Calculated properties

Calculations on SrCaIr2Fe2Ge4 (C222) with GGA-PBEsol (remark: doubtful: it relaxed to a cell whose proportions differ from the given one's by over 8%) yield a magnetic moment per atom of 0.15 Bohr magnetons per atom.
With r²SCAN, we obtain for Sr4SnTe5 (I4/mmm) (-1.5% uniaxial strain along [001]) a min. optical phonon freq. at Γ (imag. as negative) of -72.15 1/cm.
With r²SCAN, we obtain for Hf2GaC (R-3m) (-0.75% uniaxial strain along [11-20]) a volume of 16.1 A^3/atom.
Calculations on LiHfPtTl (F-43m) with GGA-PBEsol yield a reciprocal of the direction-averaged inverse hole effective mass of 0.484 m_e, a VRH shear modulus G of 58.14 GPa, a Young's modulus (Voigt–Reuss–Hill average) of 152.4 GPa, an elastic tensor component C11 of 174.3 GPa and an elastic tensor component C12 of 114.5 GPa.
With TM, we obtain for HfNbSn (Fmm2) a DOS within ~0.4 eV of EF of 0.794 states/eV per atom and an energy relative to the composition-weighted average of Nb2Sn and Hf2Sn in their I4/mmm forms of 9.569 meV atom⁻¹.
Calculations on K5AuO2Se (P4/mmm) with HSE03+SOC yield a calculated bandgap energy of 2.24 eV.
Calculations on Ba2AuIn3 (Cm) (at 2 GPa) with DFT-LDA yield a DOS within ~0.2 eV of EF of 0.724 states/eV per atom.
Calculations on CuAgB2S4 (I-4) with PET-OMAD-S (machine-learned potential) yield a formation enthalpy of -0.33 eV/atom.